Simulation summary

Formula & Case & Method & Remark & Initial-state contribution to the O 1s binding energy shift from the average over O atoms in the defect-free film [eV] & Initial-state ΔBE(O 1s) vs. the same atom without the defect [eV] \\
\hline
amorphous InGaZnO$_{4}$ cooled from the melt at 270 K/ps & O atom (bonded to 3 In and 1 Ga; 2.65 Å from the defect) at an O vacancy (charge 0; the missing O was bonded to 2 In and 1 Ga; nearest metals Ga at 1.6 Å, In at 1.7 Å, In at 2.5 Å, In at 3.5 Å and In at 3.5 Å) & r2SCAN & not checked against measurements; a learned potential made the glass; with the core hole its sign may differ & 0.18 & 0.20 \\